- BaZnBi2 (I4/mmm), (103) surface, ending in half a plane of Bi over Ba: r²SCAN+rVV10 surface relaxation Δz of the outer Bi atoms (relative to the slab center, outward positive) 0.00 Å
- theta-Al₂O₃, Hf–vacancy defect pair (Hf_Al–V_Al): DFT-HSE06 (remark: v_Al(+2) can rearrange into a lower defect; the host may rearrange around v_Al(+2)) complex binding energy (> 0 is attractive) for EF at the VBM -0.56 eV
- AlAs, Al vacancy (V_Al): DFT-r2SCAN (remark: v_Al(+1) can rearrange into a lower defect; v_Al can rearrange into a lower defect) ε(0/+1) − Ev -0.07 eV
- enargite Cu₃AsS₄, As vacancy (V_As), at the allowed chemical potentials that minimize its formation energy: r²SCAN with HSE06 band edges (remark: further charges may be stable) defect formation energy with EF halfway between the VBM and CBM 1.50 eV